compound & system & theory & Si-N Wiberg bond order (bond to the leaving group) & intrinsic atomic orbital charge on the central Si [e] & intrinsic atomic orbital charge on the leaving N [e] \\
\hline
the second transition state in the aqueous cleavage of the Si-N bond of Si(OH)2F-NHSiH3 (a cluster model of silicon nitride) by acid hydrolysis with H3O⁺ & 3 further explicit waters, etchant at 1 mol/L, associative path; at this point: H transfer & ωB97M-V/SMD//B3LYP-D4 & 0.43 & 1.92 & -0.94 \\